1. uncovered (0001) face of ruthenium, C atom (in C3H9Si; bonded to 3 H and Si, and to Ru of the surface; one of 2 alike) of reacted SiHMe3 (split into C3H9Si (on Ru) and H (on Ru)), adsorption density 0.99 nm⁻²: PBEsol ΔSCF on r²SCAN+rVV10 geometries (remark: not checked against measurements; other products may be lower) core-level C 1s binding-energy shift (relative to C bonded to 3 H and Si in gaseous SiHMe3, after adding the adsorbate-free surface's work function) -1.16 eV
2. subsurface N interstitial in W(110), least strongly bound atom of the N adlayer (5.3 nm⁻², 3 per cell), lowest-energy site at a depth of 2.15 to 4.3 Å, other adatoms remaining on the surface: rev-vdW-DF2 (remark: this method missed its lab check on pure metals) energy referenced to nitrogen adsorbed on the surface 2.70 eV
3. a single N adatom on Cu(100): r²SCAN+rVV10 (remark: not checked against measurements) atomic adsorption energy with respect to the isolated atom (negative means binding) -4.619 eV
4. a-InGaZnO (In:Ga:Zn = 1:2:1), O atom (bonded to 1 In and 2 Ga; 3.95 Å from the defect) at an O vacancy holding two H (charge 0; as two H on metals; the missing O was bonded to 1 Ga and 3 Zn; nearest metals Zn at 1.7 Å, Zn at 1.9 Å, Zn at 1.9 Å, Ga at 2.4 Å and In at 3.5 Å): r2SCAN meta-GGA (remark: not checked against measurements; a learned potential made the glass; includes a lasting rearrangement of the glass; with the core hole its sign may differ) O 1s binding energy shift without final-state effects, relative to the O average in the defect-free film 0.10 eV, initial-state contribution to the O 1s binding energy shift, referenced to the same atom with no defect present 0.02 eV